First-principles data

| Formula | Space group | System | Functional | Remark | Result | measured |
|---|---|---|---|---|---|---|
| amorphous Ba₀.₅Ta₀.₅O₁.₂₇N₀.₃₂ in contact with 4H-SiC | - | - | dielectric-dependent PBE0 | a learned potential made the glass | theoretical insulator bandgap Eg 5.071 eV | - |
| PtTe₂ (0001)/monoclinic HfO₂ (10-1) Schottky contact | - | - | r²SCAN+rVV10 with HSE06 band edges | this method failed a lab check: a barrier's change between two metals on one substrate | Ec − EF at the interface 2.86 eV; EF − Ev at the interface 2.81 eV | - |
| YNi3 on Si(001) | - | - | r²SCAN with HSE06 band edges | this method failed its lab check | Ec − EF at the interface 0.32 eV; EF − Ev at the interface 0.80 eV | - |
| CaO | #225 | - | DFT-r2SCAN | a coarse k-mesh leaves it low | dielectric constant ε(∞) 3.5 | CaO (rock salt, Fm-3m): electronic permittivity = 3.4 |
| HfS₂ (0001) with an In₄Sn₃O₁₂ (01-1) overlayer | - | - | r²SCAN+rVV10 | - | work per unit area to separate the interface into two free surfaces 0.60 J/m2; minimum interfacial distance 2.00 angstrom; interfacial dipole energy -0.02 eV | - |
| AlAs0.0625Sb0.9375/InAs on GaSb(001) | - | - | HSE06 + spin-orbit coupling | - | conduction band step from AlAs₀.₀₆₂₅Sb₀.₉₃₇₅ to InAs -1.403 eV; valence band step from InAs to AlAs₀.₀₆₂₅Sb₀.₉₃₇₅ 0.164 eV; theoretical energy gap of AlAs₀.₀₆₂₅Sb₀.₉₃₇₅ 1.502 eV; theoretical energy gap of InAs 0.263 eV | - |
| InGaAs₂ (100) [zincblende (110)] covered by CuInSe₂ (110) | - | - | r²SCAN+rVV10 | not checked against measurements | valence band step from InGaAs₂ to CuInSe₂ 0.08 eV; conduction band step from InGaAs₂ to CuInSe₂ -0.14 eV | - |
| Nb₃Se₄ (10-10)/Ag₂BaSnSe₄ (001) Schottky contact | - | - | r²SCAN+rVV10 with HSE06 band edges | this method failed a lab check: a barrier's change between two metals on one substrate | Ec − EF at the interface 0.76 eV; EF − Ev at the interface 0.11 eV | - |
| P63/m Nb3Te4(10-10) on R-3m NaHoS2(10-14) | - | - | r²SCAN+rVV10 | - | minimum interfacial distance 2.59 angstrom; interfacial dipole energy 0.38 eV | - |
| crystalline Nb₃Pt/amorphous ZrO₂ stack, interfacial oxygen 7 nm⁻² | - | - | DFT-r2SCAN | a learned potential made the glass | vacuum work function of the electrode cleaved from the insulator 4.545 eV; unrelaxed Wad 2.974 J/m2 | - |
| monoclinic HfO₂ (111) with a TbAs (100) overlayer | - | - | r²SCAN+rVV10 | - | minimum interfacial distance 2.24 angstrom; interfacial dipole energy 0.03 eV | - |
| ML MoSi₂N₄/PtTe interface | - | - | r²SCAN+rVV10 | - | work per unit area to rigidly separate the interface 0.301 J/m2; interlayer distance 3.512 angstrom; WF of the contact 4.759 eV; vacuum level shift on adding the 2D layer -0.175 eV | - |
| amorphous Ta₀.₉Ca₀.₁O₂.₃₅ in contact with GaN | - | - | DFT-r2SCAN | a learned potential made the glass | density of the dielectric 6.526 g/cm³; relative permittivity of the insulating film at optical frequencies 3.741 | - |
| R-3m GeSb2Te4(0001) on P63/mmc BN(0001) | - | - | r²SCAN+rVV10 | - | work per unit area to separate the interface into two free surfaces 0.28 J/m2; minimum interfacial distance 3.82 angstrom; interfacial dipole energy 0.26 eV | - |
| Sn segregated on the Si site at the C49-TiSi₂(021)/Si(110) contact interface | - | incorporated dose: 0.6x10^14 at/cm2 | DFT-r2SCAN | the contact is strongly strained; an idealized interface; this method failed its lab check | energy change on moving the impurity from bulk silicon to the interface -0.62 eV; interface segregation energy relative to bulk C49-TiSi₂ -1.05 eV | - |
| Al on c-BN(001) | - | - | DFT-r2SCAN | - | interfacial energy per unit area (γ_int) 1.77 J/m2 | - |
| ScSe on a ZnO (10-10) substrate | - | - | r²SCAN with HSE06 band edges | this method failed its lab check | Ec − EF at the interface -0.39 eV; EF − Ev at the interface 2.89 eV | - |
| CoSi2 on CdTe(001) | - | - | r²SCAN with HSE06 band edges | this method failed a lab check: a barrier's change between two contacts on one III–V crystal; this method failed a lab check: a barrier's change between two nitrides or other such compounds on Si or Ge | Ec − EF at the interface 0.68 eV; EF − Ev at the interface 0.56 eV | - |
| Ba₂ZnSb₂ (010) with a ZrN (100) overlayer | - | - | r²SCAN+rVV10 | this method failed a lab check: work of separation | work per unit area to separate the interface into two free surfaces 0.81 J/m2 | - |
| Y₃Si₅ on a Cd₂SeTe (110) substrate | - | - | DFT-r2SCAN | - | interfacial energy per unit area (γ_int) -0.30 J/m2 | - |
| crystalline Zr₃TaC₄/amorphous Al₂O₃ stack, interfacial oxygen 4.5 nm⁻² | - | - | DFT-r2SCAN | a learned potential made the glass | vacuum work function of the electrode cleaved from the insulator 4.571 eV | - |
| amorphous SiO₂/largely crystalline HfO₂ with a layer of Ta-V oxide containing 50% Ta and 50% V | - | - | DFT-r2SCAN | a learned potential made the glass | threshold-voltage change (ΔVTH) -0.324 V; thickness increment Δt 3.477 angstrom; per-cation energy referenced to the corresponding crystalline oxide -0.038 eV | - |
| amorphous Si₀.₄Hf₀.₆O₂ in contact with InP | - | - | dielectric-dependent PBE0 | a learned potential made the glass; this method failed its lab check | theoretical insulator bandgap Eg 7.373 eV | - |
| MgAl₂Se₄ (0001) with an Al (111) overlayer | - | - | r²SCAN+rVV10 | - | minimum interfacial distance 3.55 angstrom; interfacial dipole energy 0.18 eV | - |